Computed values

Within PBE0-D3(BJ), the gas-phase reaction SOCl2 → SOCl + Cl (remark: not checked against measurements) is found to have a bond dissociation enthalpy at 298 K of 215.8 kJ/mol and an entropy change of the reaction at 298 K and 1 bar of 136 J/(mol K).
Within r²SCAN+rVV10, H/Cu(111) (single adatom) (remark: this method missed its lab check on barriers) is found to have a hopping diffusion barrier E$_{hop}$ along the lowest-barrier direction of 0.135 eV.
a free-standing (001) film of 6 cation layers cut from antipolar orthorhombic (Pbca) HfO2 (indexed on a 10.0 × 5.2 × 5.0 Å cell, with 2 × (O replaced by NH) on each face per 52 Å² cell) was studied in r²SCAN+rVV10 (remark: the same calculation in HSE06 missed its lab check; sensitive to the arrangement of H; the k-mesh can miss a band edge), where its E$_{vac}$ − E$_{VBM}$(bulk) averaged over both surfaces equals 6.83 eV.
Within RPBE + dilute-defect thermodynamics, Si_Rh antisite paired with an Rh interstitial in RhSi (space group P2$_1$3) (lowest-energy structure identified) (remark: not checked against measurements) is found to have an Arrhenius formation energy at 300 °C at exact stoichiometry of 4.51 eV, an effective defect formation energy E$_f$,eff from the local Arrhenius slope of concentration at 300 °C, off-stoichiometric with 0.2 at.% excess Rh of 5.52 eV and an effective defect formation energy E$_f$,eff from the local Arrhenius slope of concentration at 300 °C, off-stoichiometric with 0.2 at.% excess Si of 3.49 eV.
WBr3* → WBr2* + Br* on the Si-terminated tetragonal WSi2(112) surface was studied in harmonic transition-state theory on RPBE//rev-vdW-DF2, where its lg(k$_{fwd}$/s⁻¹) at 200 °C equals 10.7, its lg(k$_{fwd}$/s⁻¹) at 300 °C equals 11.0, its lg(k$_{fwd}$/s⁻¹) at 400 °C equals 11.2 and its base-10 logarithm of the per-site reverse rate constant in s⁻¹ at 300 °C and unit coverages equals 6.8.
Within rev-vdW-DF2, SiF$_3$I_ads → SiF$_2$I_ads + F_ads on silicon-terminated NiSi$_2$(111) (remark: this method missed its lab check; the path may rise further; only an estimate, as no saddle converged) is found to have an E$_{TS}$ − E$_{IS}$, with the adsorbed reactant as initial state of 0.46 eV and a transition-state energy relative to the gas-phase reactant of 0.13 eV.
The reaction Ru(dmbd)(CO)3 → RuC9H10O3(NH2)* (in which the surface's Si-N bond parts, with what it took from the surface in brackets; Ru(dmbd)(CO)3 = tricarbonyl(2,3-dimethylbutadiene)ruthenium) at a full inhibitor layer of acetylacetone (enol) (bound by Hacac + NH2* → C5H7O2* + NH3; 3.4 per nm²) on a-Si$_3$N$_4$ with an areal density of 4.3 per nm² for NH$_2$ and 4.3 per nm² for NH (1.16 nm² periodic slab, gas held at 10 Pa) was studied in transition-state theory on optB88-vdW//r²SCAN+rVV10 (remark: not checked against measurements; from a constrained structure, not a true saddle; its edge-sharing tetrahedra may be unusually reactive; one patch of a glass that a learned potential made; other bonds change too; the slab has a lower form; with estimated vibrations), where its log10 of the first-order rate constant for reaction of the adsorbed species, in s⁻¹, at 250 °C equals -28.6.
Within DFT-r2SCAN, the asymmetric 46.8° grain boundary (1 -12 8)/(14 -3 2) (Σ19) in fluorite CoSi2 (remark: not checked against measurements; a lower structure may exist; may depend on the cell's size) is found to have an excess energy of the grain boundary per unit area of 1.48 J/m^2.
Within a mean-field microkinetic model on RPBE//rev-vdW-DF2 (worse than guessing on published processes), thermal ALD of TiAl on Al-terminated γ-TiAl(110) using sequential pulses of TiF$_4$, Al(CH$_3$)$_3$ and H$_2$ (doses: 10 Pa for 2 s then 100 Pa for 10 s then 100 Pa for 10 s, with 5 s purges) (remark: this model missed its lab check; saturation is unsure, as dense layers rebuild the surface; no growth of TiAl, with solid TiC favoured; that may be false, as this functional puts deposition too far uphill; not yet steady) is found to have a net per-cycle Al growth at 100 °C of 0.00 atoms/nm², a net per-cycle Ti growth at 100 °C of 0.035 atoms/nm², a net per-cycle Al growth at 200 °C of -0.073 atoms/nm² and a net per-cycle Ti growth at 200 °C of -0.073 atoms/nm².
the Langmuir–Hinshelwood step AlCl(a) + H(a) → Al(a) + HCl(a) on the (321) face of Mo was studied in rev-vdW-DF2 (remark: this method missed its lab check; no saddle, and the path may rise further; the top lies below the separated reactants or products), where its forward barrier on the proposed reaction coordinate, measured from the reactants adsorbed apart from each other equals 1.96 eV.
The reaction Sr* + F* + CH4(g) → Sr(CH3)* + HF(g) at a top Sr atom (originally bonded to 7 F) on SrF$_2$(111) (1.29 nm² slab cell) was studied in r²SCAN+rVV10 (remark: not checked against measurements), where its energy of reaction for ligand uptake equals 3.21 eV.
Within DFT-r2SCAN, substitutional N on the O site next to substitutional N on the O site in InGaZnO$_4$ (space group P2/m) (Ga and Zn ordered in rows, charge +1, Ci but nearly C2h symmetry, local vibrational mode: the 2nd highest of 3 found about its light atoms) (remark: the defect has a further local mode, which wasn't calculated) is found to have a fraction of the mode's kinetic energy on the other of the two defect N atoms of 0.35, a kinetic energy distribution (KED) fraction for one of the two N atoms in the defect of 0.34, a mode kinetic energy fraction on the larger contributor of 2 nearby O atoms of 0.10, a fractional contribution of a nearby oxygen atom to the kinetic energy of the mode (lesser of 2 such contributions) of 0.09, a squared amplitude of the normalised mass-weighted eigenvector on a Ga atom 1.85 Å from the defect N, larger of 2 such values of 0.06 and a kinetic energy fraction of the mode localized on the smaller contributor of the 2 Ga neighbors at 1.85 Å from the defect N of 0.05.
Within RPBE//rev-vdW-DF2, atomic F on the mixed Si/Ti-terminated Ti$_5$Si$_3$(0001) surface (remark: the same calculation in rev-vdW-DF2 missed its lab check on binding energies; its magnetic state may differ from rev-vdW-DF2's; the program warned about an electronic state) is found to have a harmonic-oscillator adsorption free energy at 10 Pa, 200 °C of -4.75 eV, a harmonic-oscillator adsorption free energy at 10 Pa, 300 °C of -4.54 eV and a harmonic-oscillator adsorption free energy at 10 Pa, 400 °C of -4.32 eV.
the transition state of the gas-phase ligand metathesis of SiF$_4$ with Al(CH$_3$)$_2$Cl yielding SiClF$_3$ and Al(CH$_3$)$_2$F (step 2 of the 2-step path with 2S+1 = 1) was studied in ωB97X-D3(BJ), where its imaginary frequency magnitude equals 82 cm-1 and its q$_{Hirshfeld}$ (first reactant fragment) equals -0.20 e.
Within DFT-PBEsol, vacancy-assisted diffusion of substitutional B on C sites in 4H-SiC (path: the lowest for long-range travel within one plane, charge -1) (remark: not checked against measurements) is found to have an activation energy for migration of 3.77 eV.
Within transition-state theory on rev-vdW-DF2//r²SCAN+rVV10 (no better than guessing on published processes), the initial uptake of bis(cyclopentadienyl)dihydridomolybdenum after the inhibitor acetic acid (100 Pa; a full layer wherever it stays) on bare TiN(100) versus amorphous Al2O3 with 7.2 OH per nm² (precursor at 10 Pa) (remark: this method missed its lab check on sticking probabilities; first steps on ideal surfaces, not a film's selectivity; one patch of a glass that a learned potential made; the limits are for a further step that takes 1 s or no time; the slab has a lower form; this approach missed its lab check on selectivity; uptake on Al2O3 is rough; uptake on TiN(100) is rough) is found to have a lower-bound estimate of the decadic logarithm of the uptake-rate ratio of TiN(100) to Al$_2$O$_3$ at 250 °C of -2.3, a lower-bound estimate of the decadic logarithm of the uptake-rate ratio of TiN(100) to Al$_2$O$_3$ at 350 °C of -4.1, an upper bound on log10(r_TiN(100)/r_Al$_2$O$_3$) at 250 °C of -0.2 and an upper bound on log10(r_TiN(100)/r_Al$_2$O$_3$) at 350 °C of 0.9.